Calculated properties

| Crystal | Symmetry | Case | Theory | Remark | Result |
|---|---|---|---|---|---|
| La4Pb2O | I4/mmm | - | r2SCAN | - | energy of formation -1.4 eV/atom |
| BaH6Si | Fm-3m, #225 | - | MGGAC | - | mean electron mass 0.45 m_e |
| Ti4Si2CN | P-3m1 | - | PBEsol | - | density of states within about 0.2 eV of the Fermi level 0.390 states/eV per atom; shear modulus (Hill average) 124.6 GPa; Young's modulus (Hill average) 305.6 GPa; elastic constant C11 313.4 GPa; elastic constant C12 103.3 GPa; elastic constant C13 124.2 GPa |
| Al3Cr | I4/mmm, #139 | -1% uniaxial strain along [001] | r2SCAN | not the ground state | net moment 0.6 μB/atom |